When C6H6FeN3O2S (P-1) is calculated with r2SCAN+rVV10, the effective mass of holes at an angle of 13° to [110] is 4.0 m₀, the effective mass of holes at an angle of 28° to [1−10] is 8.1 m₀ and the effective mass of holes at an angle of 11° to [10−1] is 18 m₀. We ran r2SCAN+rVV10 on Rb2NaAsBr6 (P21/c) and found that its electron effective mass mn* (density of states) is 0.95 m₀, its effective density of states in the conduction band at 300 K is 2.3e+19 cm⁻³, its gap to the next-higher conduction band is 0.00 eV, its hole effective mass mp* is 3.8 m₀, its hole DOS effective mass is 6.0 m₀ and its Nv at 300 K is 3.7e+20 cm⁻³. We ran r2SCAN on intermetallic La2IrAu3Ga4 (P-4m2) and found that its DOS(EF) is 0.48 per eV per atom. We ran r2SCAN+U on V3P2O8 (P2_1/c) and found that its ⟨V_Bader⟩(V) is 10.9 Å^3, its ⟨V_Bader⟩(P) is 2.8 Å^3 and its ⟨V_Bader⟩(O) is 14.1 Å^3. When Ag2RhV2S6 (silver rhodium vanadium sulfide) (P-1) is calculated with r2SCAN, the calculated lowest direct bandgap is 0.81 eV. We ran r2SCAN on Cs2LiHg3F12 (cesium lithium mercury fluoride) (R-3) and found that its volume per atom is 17.2 Å³ per atom. We ran r2SCAN+rVV10 on HfRb2Cl4F2 (C2/m) and found that its unsigned quadrupole coupling constant (QCC) of Hf is 3194 MHz, its highest Hf NQR frequency is 684 MHz, its electric field gradient Vzz at Cl is 6.55 ×10²¹ V/m², its Cl quadrupolar asymmetry parameter ηQ is 0.42, its unsigned quadrupole coupling constant (QCC) of Cl is 12.9 MHz and its highest Cl NQR frequency is 6.65 MHz. When Y2RhSnSi (yttrium rhodium tin silicide) (C2/m) is calculated with r2SCAN, the elastic constant C46 is -5.7 GPa. When beta-Mg2Si is calculated with r2SCAN, the ⟨q_Bader⟩(Mg) is 1.56 e and the ⟨q_Bader⟩(Si) is -3.11 e. When AlNbCl8 (Cmcm) is calculated with r2SCAN+rVV10, the ⟨V_Bader⟩(Al) is 4.6 Å^3, the ⟨V_Bader⟩(Nb) is 11.1 Å^3 and the ⟨V_Bader⟩(Cl) is 31.3 Å^3. When C6H2CdN2O4 (P2_1/c) is calculated with r2SCAN+rVV10, the ⟨V_Bader⟩(Cd) is 15.2 Å^3, the ⟨V_Bader⟩(C) is 7.2 Å^3, the ⟨V_Bader⟩(O) is 15.3 Å^3, the ⟨V_Bader⟩(N) is 14.9 Å^3 and the ⟨V_Bader⟩(H) is 5.3 Å^3. We ran r2SCAN+rVV10 on Y4Te3Se2S2 (C2/m) and found that its valence-band separation Ev1 − Ev2 is 0.03 eV. When Cs2KUBr6 (cesium potassium uranium bromide) (Fm-3m) is calculated with r2SCAN+U, the distance to the convex hull is 29 meV per atom and the D_calc is 3.92 g cm⁻³. When IrBrCl3 (Cc) is calculated with HSE06, the highest Ir on-site moment magnitude within atom-centered spheres is 0.43 Bohr magnetons, the highest Br on-site moment magnitude within atom-centered spheres is 0.17 Bohr magnetons and the highest Cl on-site moment magnitude within atom-centered spheres is 0.10 Bohr magnetons. When intermetallic Ag14AuBi (Amm2) is calculated with r2SCAN, the product of resistivity and electron mean free path along the least favourable axis is 15.5 ×10⁻¹⁶ Ω m². We ran r2SCAN+U shifted to the HSE06 gap on UNbO5 (uranium niobium oxide) (P222_1) and found that its na(589 nm) is 2.32, its refractive index n along [010] at λ = 589 nm is 2.18 and its real part of the refractive index for E ∥ c at 589 nm is 2.21. We ran r2SCAN+rVV10 on C5H6Br2N2O2 (Pnma) and found that its distance to the convex hull is 344 meV per atom, its cohesive energy is 4.39 eV/atom and its D_calc is 2.44 g cm⁻³. When EuIrP (europium iridium phosphide) (P2_13) is calculated with r2SCAN, the G is 31.8 GPa, the modulus of elasticity in tension is 87.5 GPa, the negative ratio of transverse to axial strain is 0.38, the D_calc is 10.2 g cm⁻³, the B is 117 GPa and the universal elastic anisotropy index is 0.72. When Ti5Bi2 (C2/m) is calculated with r2SCAN, the Ti 3d projected DOS at the Fermi level (states/eV per Ti atom) is 1.04, the Bi 6s projected DOS at the Fermi level (states/eV per Bi atom) is 0.018 and the Bi 6p projected DOS at the Fermi level (states/eV per Bi atom) is 0.089. When C4H7NO6P2S2 (P-1) is calculated with r2SCAN+rVV10, the calculated lowest direct bandgap is 3.14 eV. When Ag2AlTe3 (silver aluminum telluride) (Cc) is calculated with r2SCAN+rVV10, the elastic constant C11 is 64.2 GPa, the elastic constant C12 is 43.5 GPa, the elastic constant C13 is 40.3 GPa, the elastic constant C22 is 69.2 GPa, the elastic constant C23 is 38.4 GPa and the elastic constant C33 is 67.3 GPa. We ran r2SCAN+U on Ca2NiIrO6 (C2/m) and found that its elastic constant C11 is 247 GPa, its elastic constant C12 is 94.2 GPa, its elastic constant C13 is 131 GPa, its elastic constant C22 is 243 GPa, its elastic constant C23 is 109 GPa and its elastic constant C33 is 255 GPa. When CaPdN (calcium palladium nitride) (P4_2/mmc) is calculated with r2SCAN, the reflectance at a wavelength of 450 nm is 29 %, the reflectance at a wavelength of 550 nm is 30 %, the reflectance at a wavelength of 633 nm is 39 % and the reflectance at a wavelength of 650 nm is 40 %. When Pd2Ni2ZrHf2Sb4 (Pm) is calculated with r2SCAN, the volume per atom is 19.8 Å³ per atom.